Calculated properties

process e⁻ + CH2=CF → CH2C⁻ + F (DEA, gas phase), parent molecule: 1-fluorovinyl radical
functional: r²SCAN-D4//ωB97X-D3(BJ)
remark: not checked against measurements
thermodynamic threshold (T = 0 K): 3.53 eV

gas-phase dissociative ionization e⁻ + Pt(MeCp)Me2 → Pt(MeCp)Me + CH3⁺ + 2 e⁻
functional: r²SCAN-D4//ωB97X-D3(BJ)
remark: not checked against measurements; a ground state's spin is unsure
thermodynamic threshold (T = 0 K): 12.61 eV

gas-phase dissociative electron attachment e⁻ + c-C5F8 → C5F7⁻ (SMILES F[C]1C(F)=C(F)C(F)(F)C1(F)F) + F, parent molecule: octafluorocyclopentene
functional: r²SCAN-D4//ωB97X-D3(BJ)
remark: not checked against measurements
thermodynamic threshold (T = 0 K): 2.15 eV

dissociative electron capture by gaseous TeF3 to give TeF2 + F⁻
functional: ωB97M-V//ωB97X-D3(BJ)
remark: not checked against measurements
thermodynamic threshold (T = 0 K): -0.12 eV